r2SCAN gives a Ga atom (bonded to 4 O at 1.81 to 1.86 Å) in a-InGaZnO (In:Ga:Zn = 2:1:2) (quenched, defect-free, sample ID 3) (remark: such values missed their lab check; a learned potential made the glass) a C_Q (e²qQ/h) of ⁷¹Ga of -12.3 MHz and an asymmetry parameter of the nuclear quadrupole interaction of 0.14.
LAK on r2SCAN geometries gives a Ga atom (bonded to 4 O; 3.76 Å from the defect) at an O vacancy holding one H (charge +1; as H on metal; the missing O was bonded to 2 In and 2 Ga; nearest metals In at 2.2 Å, Ga at 2.4 Å, Ga at 2.4 Å, In at 2.8 Å and Ga at 3.4 Å) in non-crystalline In-Ga oxide of metal composition In:Ga = 1:1 (remark: such values missed their lab check; a learned potential made the glass; the sign means little, as η is near 1) a C_Q (e²qQ/h) of ⁷¹Ga of 26.6 MHz.
LAK on r2SCAN geometries predicts that a Ga atom (bonded to 4 O; 3.55 Å from the defect) at interstitial H (charge -1; as H on metal; nearest metals Zn at 1.9 Å, In at 1.9 Å, Ga at 2.6 Å, In at 2.8 Å and Zn at 2.8 Å) in a-InGaZnO (In:Ga:Zn = 1:3:2) (remark: such values missed their lab check; a learned potential made the glass; usually not the lowest form at this charge; includes a lasting rearrangement of the glass) has a C_Q (e²qQ/h) of ⁷¹Ga of 33.4 MHz.
LAK on r2SCAN geometries gives a Ga atom (bonded to 4 O; 2.89 Å from the defect) at an O vacancy holding one H (charge +1; as H on metal; the missing O was bonded to 2 In, 1 Ga and 1 Zn; nearest metals In at 2.0 Å, Zn at 2.2 Å, In at 2.8 Å, Ga at 3.3 Å and Ga at 3.5 Å) in amorphous phase of InGaZnO$_{4}$ (270 K/ps quench) (remark: such values missed their lab check; a learned potential made the glass; includes a lasting rearrangement of the glass) a C_Q (e²qQ/h) of ⁷¹Ga of 9.9 MHz.
r2SCAN with semicore states gives a Ga atom (bonded to 4 O at 1.81 to 1.90 Å) (the higher in coupling of 2 such) in amorphous In-Ga-Zn oxide (In:Ga:Zn = 2:2:1) (defect-free, quenched sample 3) (remark: such values missed their lab check; a learned potential made the glass) a C_Q (e²qQ/h) of ⁷¹Ga of 20.4 MHz.
HSE06 on r2SCAN geometries predicts that a Ga atom (bonded to 5 O; to 4 O without the defect; 3.09 Å from the defect) at an O vacancy holding one H (charge -1; as H on metal; the missing O was bonded to 3 Ga; nearest metals Ga at 2.1 Å, Ga at 2.2 Å, Ga at 2.3 Å, Ga at 3.1 Å and Ga at 3.7 Å) in non-crystalline In-Ga oxide of metal composition In:Ga = 1:5 (remark: such values missed their lab check; a learned potential made the glass; metals trap two of the electrons, and in HSE06 such forms are almost never as stable as charge +1; includes a lasting rearrangement of the glass) has a C_Q (e²qQ/h) of ⁷¹Ga of 9.8 MHz.
r2SCAN gives a Ga atom (bonded to 5 O; 3.69 Å from the defect) at an O vacancy (charge +2; the missing O was bonded to 3 Ga; nearest metals Ga at 2.0 Å, Ga at 2.1 Å, Ga at 2.7 Å, Ga at 3.0 Å and Ga at 3.0 Å) in amorphous Ga2O3 (remark: such values missed their lab check; a learned potential made the glass) a C_Q (e²qQ/h) of ⁷¹Ga of 19.3 MHz and an asymmetry parameter of the nuclear quadrupole interaction of 0.81.
r2SCAN predicts that a Ga atom (bonded to 4 O; 2.82 Å from the defect) at interstitial H (charge -1; as a hydroxyl; nearest metals Zn at 2.3 Å, Ga at 2.4 Å, Zn at 2.7 Å, In at 2.8 Å and Ga at 2.8 Å) in a-InGaZnO (In:Ga:Zn = 3:1:2) (remark: such values missed their lab check; a learned potential made the glass; it may ionize in a larger cell; metals trap two of the electrons, and in HSE06 such forms are almost never as stable as charge +1; includes a lasting rearrangement of the glass; the sign means little, as η is near 1) has a C_Q (e²qQ/h) of ⁷¹Ga of -10.8 MHz and an asymmetry parameter of the nuclear quadrupole interaction of 0.92.